DFT results

Within optB86b-vdW, α-Ta2C [P-3m1] is found to have a theoretical band gap of 0.00 eV. Measurements on it find a band gap of 0 eV (a metal, no gap).

Within B3LYP, a trigonal InGaAsSb(11-20) slab [P3m1, No. 156] (4.3 Å film) is found to have a theoretical band gap of 2.48 eV.

Within DFT-LDA, monoclinic Cd4Zn2Te3S3 [C2, No. 5] is found to have a theoretical band gap of 0.66 eV.

a rhombohedral KInS2(11-20) slab [R-3m, No. 166] (5.9 Å film) was studied in PBE0@PBE, where its theoretical band gap equals 3.44 eV.

The (110) surface of orthorhombic SiO2 (silica) [C222_1, No. 20] (4.4 Å film) was studied in r2SCAN meta-GGA, where its theoretical band gap equals 6.40 eV. As measured, bulk SiO2 (phase not stated) has a band gap of 9.0 eV (300 K).

Within DFT (PBEsol), a rhombohedral Ru2RhCo2(11-20) slab [R3m, No. 160] (6.5 Å film) is found to have a theoretical band gap of 0.00 eV.

A two-dimensional structure of Ga8Se5TeS2 was studied in HSE06@PBE, where its theoretical band gap equals 2.54 eV.

an orthorhombic Zn2SeTe(100) slab [Pmn2_1, No. 31] (6.2 Å film) was studied in DFT (PBE), where its theoretical band gap equals 2.24 eV. In the lab, bulk ZnSe0.5Te0.5 (alloy, F-43m) shows a band gap of 2.12 eV.